Computed values

GGA-PBEsol gives ordered Mg<sub>0.8</sub>Zn<sub>0.2</sub>S<sub>0.8</sub>Te<sub>0.2</sub> [Imm2, no. 44] a calculated band-gap energy of 1.29 eV. HSE predicts that Ba2ReH7 [Cm] (+1.6% biaxial strain in the (001) plane) has a calculated band-gap energy of 2.48 eV. LDA gives Au2S [Pn-3m] (at 2 GPa) a calculated band-gap energy of 1.86 eV. r²SCAN gives Sr<sub>5</sub>BaS<sub>2</sub>Se<sub>4</sub> [Cm, no. 8] a calculated band-gap energy of 2.60 eV. HSE12s predicts that ordered Zr<sub>0.5</sub>Ti<sub>1.5</sub>OS [P3m1, no. 156] (on the lattice of ZrTi3C2S2) has a calculated band-gap energy of 0.00 eV. r2SCAN+D3(BJ) predicts that PbKF<sub>3</sub> [Pmmn, no. 59] has a calculated band-gap energy of 4.59 eV. GGA-PBEsol predicts that SrCaMgPBi [Cmc2<sub>1</sub>, no. 36] has a calculated band-gap energy of 0.60 eV. GGA-PBEsol gives Ag<sub>2</sub>LaSrSi<sub>2</sub> [P-3m1, no. 164] a calculated band-gap energy of 0.00 eV. optB88-vdW gives Al<sub>2</sub>STe<sub>2</sub> [Imm2, no. 44] a calculated band-gap energy of 2.43 eV. r²SCAN predicts that AlGa<sub>3</sub>NAs<sub>3</sub> [Pm, no. 6] (+1% biaxial strain in the (001) plane, other dimensions held) has a calculated band-gap energy of 0.00 eV. HSE gives TlZnCsH<sub>4</sub> [I4mm, no. 107] a calculated band-gap energy of 2.01 eV. PBEsol+DMFT gives ZnNbF6 [P312] (at 5 GPa) a calculated band-gap energy of 1.11 eV. GGA-PBEsol predicts that NbFrN<sub>2</sub> [Fd-3m, no. 227] has a calculated band-gap energy of 1.67 eV. PBE0 gives PbZrBa<sub>2</sub>O<sub>6</sub> [Fm-3m, no. 225] a calculated band-gap energy of 4.59 eV. GGA-PBEsol gives AgBa<sub>2</sub>NaBr<sub>6</sub> [R3, no. 146] a calculated band-gap energy of 2.92 eV. HSE predicts that Cu<sub>4</sub>RhFe [Amm2, no. 38] has a calculated band-gap energy of 0.00 eV.